Q: What does r2SCAN give for Mg2NiCuGa4 [Amm2]?
A: The single-crystal elastic constant C11 is 139 GPa, the single-crystal elastic constant C12 is 74.4 GPa, the single-crystal elastic constant C13 is 57.4 GPa, the single-crystal elastic constant C22 is 160 GPa, the single-crystal elastic constant C23 is 49.4 GPa and the single-crystal elastic constant C33 is 159 GPa.

Task: estimate the r2SCAN result for orthorhombic NiRhSn₄Sr₂ [Amm2].
Answer: single-crystal elastic constant C44 23.7 GPa, single-crystal elastic constant C55 26.3 GPa and single-crystal elastic constant C66 56.1 GPa

Task: estimate the r2SCAN result for orthorhombic In₂Pd₃SnY₃ [Amm2].
Answer: single-crystal elastic constant C11 112 GPa, single-crystal elastic constant C12 83.8 GPa, single-crystal elastic constant C13 85.4 GPa, single-crystal elastic constant C22 155 GPa, single-crystal elastic constant C23 66.0 GPa and single-crystal elastic constant C33 150 GPa

Task: estimate the r2SCAN result for monoclinic HKO [P2₁/c].
Answer: single-crystal elastic constant C11 36.5 GPa, single-crystal elastic constant C12 23.3 GPa, single-crystal elastic constant C13 18.8 GPa, single-crystal elastic constant C22 53.3 GPa, single-crystal elastic constant C23 23.2 GPa and single-crystal elastic constant C33 52.3 GPa

Q: What does r2SCAN give for tetragonal CSc₂Si₂Y₂ [I4/mmm]?
A: The single-crystal elastic constant C11 is 220 GPa, the single-crystal elastic constant C12 is 36.4 GPa, the single-crystal elastic constant C13 is 35.1 GPa, the single-crystal elastic constant C33 is 188 GPa, the single-crystal elastic constant C44 is 54.9 GPa and the single-crystal elastic constant C66 is 77.4 GPa.

Q: What does r2SCAN give for tetragonal Al₁₄Ca₁₂O₃₃ [I-4]?
A: The single-crystal elastic constant C11 is 184 GPa, the single-crystal elastic constant C12 is 63.6 GPa, the single-crystal elastic constant C13 is 67.6 GPa, the single-crystal elastic constant C33 is 184 GPa, the single-crystal elastic constant C44 is 50.4 GPa and the single-crystal elastic constant C66 is 51.5 GPa.

Q: What does r²SCAN+rVV10 give for Y5PdTe4 [I4/m]?
A: The single-crystal elastic constant C11 is 115 GPa, the single-crystal elastic constant C12 is 37.5 GPa, the single-crystal elastic constant C13 is 21.9 GPa, the single-crystal elastic constant C33 is 151 GPa, the single-crystal elastic constant C44 is 19.7 GPa and the single-crystal elastic constant C66 is 31.2 GPa.

Task: estimate the r²SCAN+U result for triclinic FeMn₅O₂₄P₆ [P1].
Answer: single-crystal elastic constant C44 61.8 GPa, single-crystal elastic constant C55 61.6 GPa, single-crystal elastic constant C66 25.7 GPa, single-crystal elastic constant C14 1.4 GPa, single-crystal elastic constant C15 -2.4 GPa and single-crystal elastic constant C16 -14.3 GPa

Q: What does r²SCAN+U give for rhombohedral Cl₁₈K₂MnNb₆ [R-3]?
A: The single-crystal elastic constant C11 is 48.9 GPa, the single-crystal elastic constant C12 is 16.3 GPa, the single-crystal elastic constant C13 is 17.6 GPa, the single-crystal elastic constant C33 is 62.5 GPa, the single-crystal elastic constant C44 is 18.4 GPa and the single-crystal elastic constant C14 is -2.6 GPa.

Q: What does r²SCAN+rVV10 give for orthorhombic Fe₂K₃Se₄ [Pnma]?
A: The single-crystal elastic constant C44 is 12.0 GPa, the single-crystal elastic constant C55 is 14.6 GPa and the single-crystal elastic constant C66 is 13.9 GPa.

Q: What does r2SCAN give for monoclinic Pd₇Si₄Y₃ [C2/m]?
A: The single-crystal elastic constant C11 is 205 GPa, the single-crystal elastic constant C12 is 102 GPa, the single-crystal elastic constant C13 is 96.0 GPa, the single-crystal elastic constant C22 is 193 GPa, the single-crystal elastic constant C23 is 110 GPa and the single-crystal elastic constant C33 is 225 GPa.

Task: estimate the r2SCAN result for orthorhombic C₂SiZr₄ [Cmcm].
Answer: single-crystal elastic constant C11 275 GPa, single-crystal elastic constant C12 127 GPa, single-crystal elastic constant C13 108 GPa, single-crystal elastic constant C22 269 GPa, single-crystal elastic constant C23 112 GPa and single-crystal elastic constant C33 277 GPa